Simulation summary

CaCdSn in P-62m, compare: structure by RPBE against the same structure -> relative energy ΔE_RPBE with respect to the trial's reported lower-energy structure 4 meV atom⁻¹
NaZnP in P4/nmm, compare: structure by RPBE against the same structure -> relative energy ΔE_RPBE with respect to the trial's reported lower-energy structure 30 meV atom⁻¹
α-lanthanum metaborate, compare: structure by RPBE against the same structure -> relative energy ΔE_RPBE with respect to the trial's reported lower-energy structure -43 meV atom⁻¹
MgTeO₄ in Cmmm, compare: structure by RPBE against the same structure -> relative energy ΔE_RPBE with respect to the trial's reported lower-energy structure 15 meV atom⁻¹
tungsten monoboride in Pnma, compare: structure by RPBE against the same structure -> relative energy ΔE_RPBE with respect to the trial's reported lower-energy structure 28 meV atom⁻¹
HfZrN₂ in R3̄m, compare: structure by RPBE against the same structure -> relative energy ΔE_RPBE with respect to the trial's reported lower-energy structure 33 meV atom⁻¹
NiAs-type titanium(II) sulfide, compare: structure by RPBE against the same structure -> relative energy ΔE_RPBE with respect to the trial's reported lower-energy structure 50 meV atom⁻¹
rock-salt HfN in Fm-3m, compare: structure by RPBE against the same structure -> relative energy ΔE_RPBE with respect to the trial's reported lower-energy structure 24 meV atom⁻¹
PtZnSi in F4̄3m, compare: structure by RPBE against the same structure -> relative energy ΔE_RPBE with respect to the trial's reported lower-energy structure 58 meV atom⁻¹
CaMg₂Bi₂ in P6₃/mmc, compare: structure by RPBE against the same structure -> relative energy ΔE_RPBE with respect to the trial's reported lower-energy structure 42 meV atom⁻¹